r²SCAN+U gives pseudobrookite Fe₂O₅Ti (T = 300 K) a frequency below which phonons contribute 50% of κL of 68 1/cm and a frequency below which phonons contribute 90% of κL of 232 1/cm.
r2SCAN predicts that BaDy2CuO5 (Pnma) (at 300 K) has a frequency below which phonons contribute 50% of κL of 50 1/cm and a frequency below which phonons contribute 90% of κL of 142 1/cm.
r2SCAN predicts that CSi₇ (P-43m) (T = 600 K) has a frequency below which phonons contribute 50% of κL of 118 1/cm and a frequency below which phonons contribute 90% of κL of 214 1/cm.
r²SCAN+rVV10 predicts that CrSTe (P3m1) (T = 300 K) has a frequency below which phonons contribute 50% of κL of 43 1/cm and a frequency below which phonons contribute 90% of κL of 82 1/cm.
r²SCAN+U gives CCoO₃ (Pnma) (T = 600 K) a frequency below which phonons contribute 50% of κL of 89 1/cm and a frequency below which phonons contribute 90% of κL of 228 1/cm.
r²SCAN+rVV10 gives GeTe₄Zr (Cmc2₁) (T = 600 K) a frequency below which phonons contribute 50% of κL of 36 1/cm and a frequency below which phonons contribute 90% of κL of 71 1/cm.
r2SCAN gives Lu2Si2O7 (C2/m) (at 600 K) a frequency below which phonons contribute 50% of κL of 59 1/cm and a frequency below which phonons contribute 90% of κL of 330 1/cm.
r2SCAN gives NiHf2S4 (Cm) (at 300 K) a frequency below which phonons contribute 50% of κL of 43 1/cm and a frequency below which phonons contribute 90% of κL of 97 1/cm.
r2SCAN predicts that hP12-B₂W (P6₃/mmc) (T = 300 K) has a frequency below which phonons contribute 50% of κL of 110 1/cm and a frequency below which phonons contribute 90% of κL of 164 1/cm.
r2SCAN gives EuCrO4 (I41/amd) (at 600 K) a frequency below which phonons contribute 50% of κL of 51 1/cm and a frequency below which phonons contribute 90% of κL of 108 1/cm.
r2SCAN predicts that Ca₂F₂S (P-3m1) (T = 300 K) has a frequency below which phonons contribute 50% of κL of 106 1/cm and a frequency below which phonons contribute 90% of κL of 228 1/cm.
r²SCAN+rVV10 gives Ba2HOAt (C2/m) (at 600 K) a frequency below which phonons contribute 50% of κL of 39 1/cm and a frequency below which phonons contribute 90% of κL of 332 1/cm.
r2SCAN predicts that Li₄N₃Ta (Ibca) (T = 300 K) has a frequency below which phonons contribute 50% of κL of 60 1/cm and a frequency below which phonons contribute 90% of κL of 251 1/cm.
r2SCAN gives delafossite CuAlO2 (R-3m) (at 300 K) a frequency below which phonons contribute 50% of κL of 143 1/cm and a frequency below which phonons contribute 90% of κL of 378 1/cm.
r²SCAN+rVV10 predicts that AlSb (P4₂/mnm) (T = 300 K) has a frequency below which phonons contribute 50% of κL of 50 1/cm and a frequency below which phonons contribute 90% of κL of 94 1/cm.
r2SCAN gives B₂K₂S₇ (C2/c) (T = 300 K) a frequency below which phonons contribute 50% of κL of 36 1/cm and a frequency below which phonons contribute 90% of κL of 163 1/cm.